Compound	System	Method	Remark	Result
non-crystalline SiO2 carrying 4.1 OH per nm² of surface	surface O atom (bonded to H and Si, and to In of the adsorbate; donating an H bond to O; 0.3 Å below the adsorbate-free surface's top heavy atom) beside intact adsorbed InCl3, coverage 0.69 per nm²	r²SCAN ΔSCF on r²SCAN+rVV10 geometries	its lab check passed, but had no case like this; one small patch, and a learned potential made the glass; the surface is metastable, as it has a lower form	O 1s XPS peak position on a binding-energy scale zeroed at the adsorbate-free surface's vacuum level and calibrated with one measured line 539.05 eV; O 1s relative binding energy (substrate line set to zero) 0.85 eV; initial-state contribution to the substrate-referenced oxygen 1s binding-energy shift 0.85 eV; final-state contribution to the O 1s core-level shift relative to the substrate peak 0.00 eV
SiO2 on (001)-oriented Si0.75Ge0.25 strained to match the silicon lattice	mean line of the regular O atoms inside the amorphous SiO2 in a stack	HSE06 ΔSCF	one small model of the interface; the alloy is an ordered stand-in	E_VBM(Si0.75Ge0.25) − ECL(O 1s), calibrated to one measured line 532.59 eV
amorphous HfO2 with 6.7 OH per nm²	surface O atom (bonded to 2 H and Hf; donating an H bond to O; 1.2 Å below the adsorbate-free surface's top heavy atom) beside intact adsorbed HF, coverage 0.84 per nm²	PBEsol ΔSCF on r²SCAN+rVV10 geometries	its lab check passed, but had no case like this; one small patch, and a learned potential made the glass; partly dissociated, with a bond stretched by over 18%; at best metastable, as a reacted form is lower	O 1s XPS peak position on a binding-energy scale zeroed at the adsorbate-free surface's vacuum level and calibrated with one measured line 536.03 eV; O 1s relative binding energy (substrate line set to zero) 1.52 eV
amorphous SiO2 on rutile SnO2(101)	mean line of the regular O atoms inside the rutile SnO2 in a stack	r²SCAN ΔSCF on HSE06 geometries	one small model of the interface	core-level O 1s binding energy (from the valence band maximum of rutile SnO2, calibrated to one measured line) 528.59 eV
non-crystalline InGaZnO4 carrying 6.9 OH per nm² of surface	surface O atom (bonded to Zn and Ga, and to Si of the adsorbate; 0.4 Å below the adsorbate-free surface's top heavy atom) beside reacted SiH(NMe2)3 (split into C6H18N3Si (on O) and H (on Ga)), coverage 0.86 per nm²	PBEsol ΔSCF on r²SCAN+rVV10 geometries	its lab check passed, but had no case like this; one small patch, and a learned potential made the glass; the surface is metastable, as it has a lower form; other products may be lower	O 1s XPS peak position on a binding-energy scale zeroed at the adsorbate-free surface's vacuum level and calibrated with one measured line 536.06 eV; O 1s relative binding energy (substrate line set to zero) 1.42 eV
bare alpha-Al2O3 (0001)	O atom (in CHO2; bonded to C; accepting an H bond from O) of reacted HCOOH (split into CHO2 (on Al) and H (on O)), coverage 0.73 per nm²	PBEsol ΔSCF on r²SCAN+rVV10 geometries	other products may be lower	O 1s XPS peak position on a binding-energy scale zeroed at the adsorbate-free surface's vacuum level and calibrated with one measured line 536.95 eV; O 1s relative binding energy (substrate line set to zero) 1.49 eV
clean Ru(0001)	O atom (bonded to C) of intact adsorbed CO, coverage 0.99 per nm²	r²SCAN ΔSCF on r²SCAN+rVV10 geometries	-	Fermi-referenced O 1s XPS binding energy calibrated to a single measured peak 531.71 eV
gaseous acetylacetone (enol) (Hacac)	O atom (bonded to H and C; donating an H bond to O), isolated molecule	HSE06 ΔSCF on r²SCAN+rVV10 geometries	-	O 1s ionization potential (IP, relative to vacuum, aligned to one experimental line) 538.66 eV; oxygen 1s core-electron binding energy shift (ΔCEBE) from O bonded to 2 H in gaseous H2O -1.24 eV
OH-terminated m-ZrO2(001) (7.5 bridging OH nm⁻²)	surface O atom (bonded to 2 Zr; accepting an H bond from O; 0.3 Å below the surface's top heavy atom; one of 4 alike)	HSE06 ΔSCF on r²SCAN+rVV10 geometries	its lab check passed, but had no case like this	O 1s ionization potential (IP, relative to vacuum, aligned to one experimental line) 534.55 eV; O 1s relative binding energy (substrate line set to zero) -0.50 eV
hydroxylated (0001) slab of hexagonal La2O3 (OH coverage: 10.0 nm⁻²)	surface O atom (bonded to H and 3 La; 0.3 Å below the surface's top heavy atom; one of 10 alike)	PBEsol ΔSCF on r²SCAN+rVV10 geometries	its lab check passed, but had no case like this; one of several forms of this termination; the surface is metastable, as it has a lower form; a little less sure, as it converged slowly	O 1s ionization potential (IP, relative to vacuum, aligned to one experimental line) 534.68 eV
(111) facet of MgO, hydroxylated to 13.1 bridging OH per nm²	surface O atom (bonded to H, and to Si of the adsorbate; donating an H bond to O; 0.8 Å above the adsorbate-free surface's top heavy atom) beside intact adsorbed SiCl4, coverage 1.09 per nm²	HSE06 ΔSCF on r²SCAN+rVV10 geometries	its lab check passed, but had no case like this; a bond of the surface opens	O 1s XPS peak position on a binding-energy scale zeroed at the adsorbate-free surface's vacuum level and calibrated with one measured line 535.28 eV; O 1s relative binding energy (substrate line set to zero) 3.20 eV
Mo(110)–amorphous Al2O3–Mo(110) junction with O added at an areal density of 6.2 nm⁻²	O atom (bonded to 2 Al at 1.75 to 1.79 Å and 1 Mo at 2.15 Å; 2.2 Å into the amorphous Al2O3 from the electrode's outer plane) in a stack	LAK ΔSCF on r²SCAN geometries	atoms' shifts narrowly missed their lab check; one small model of the interface; the stack has a lower, rebuilt form; the oxide's binding energies are probably too high	XPS binding energy of O 1s with respect to the Fermi level, calibrated to a single experimental line 530.98 eV
Ir(111), with a quarter layer of O in fcc hollows (2×2)	O atom (bonded to C, and to Ir of the surface) of intact adsorbed HCOOH, coverage 0.98 per nm²	RPBE ΔSCF on r²SCAN+rVV10 geometries	-	Fermi-referenced O 1s XPS binding energy calibrated to a single measured peak 532.09 eV
RuO2(110) (clean surface)	surface O atom (bonded to 3 Ru; 1.2 Å below the surface's top heavy atom; one of 12 alike)	PBEsol ΔSCF on r²SCAN+rVV10 geometries	-	Fermi-referenced O 1s XPS binding energy calibrated to a single measured peak 530.06 eV; O 1s relative binding energy (substrate line set to zero) 0.22 eV
clean W(110)	O atom (in CO; bonded to C, and to 2 W of the surface) of the adsorbed product of the step Mo(CO)6 → Mo(CO)5* + CO*, coverage 0.88 per nm²	PBEsol ΔSCF on r²SCAN+rVV10 geometries	its lab check passed, but had no case like this; the product may have lower forms	Fermi-referenced O 1s XPS binding energy calibrated to a single measured peak 532.00 eV
bare cubic TaN(100), distorted	O atom (in OH; bonded to H, and to Ta of the surface) of reacted H2O (split into OH (on Ta) and H (on N)), coverage 0.65 per nm²	RPBE ΔSCF on r²SCAN+rVV10 geometries	its lab check passed, but had no case like this; the thin slab distorts; the surface is metastable, as it has a lower form; the slab is probably too thin, so it may be 0.4 eV off; other products may be lower	Fermi-referenced O 1s XPS binding energy calibrated to a single measured peak 531.47 eV
Si(100)-(2×1), with one H on each dimer atom	O atom (in CO; bonded to C) of reacted CO (inserted into a surface Si-Si bond), coverage 0.85 per nm²	HSE06 ΔSCF on r²SCAN+rVV10 geometries	other products may be lower; less sure, as electrons probably drifted into a level that the hole pulls down	O 1s XPS peak position on a binding-energy scale zeroed at the adsorbate-free surface's vacuum level and calibrated with one measured line 535.56 eV
GaAs(110), with one OH on each top Ga and one H on each top As	surface O atom (bonded to Ga, and to Mo of the adsorbate; 0.1 Å below the adsorbate-free surface's top heavy atom) beside the adsorbed product of the step O-H* + MoO2Cl2 → O-MoO2Cl* + HCl, coverage 0.74 per nm²	HSE06 ΔSCF on r²SCAN+rVV10 geometries	its lab check passed, but had no case like this; the surface is metastable, as it has a lower form; the product may have lower forms	O 1s XPS peak position on a binding-energy scale zeroed at the adsorbate-free surface's vacuum level and calibrated with one measured line 536.07 eV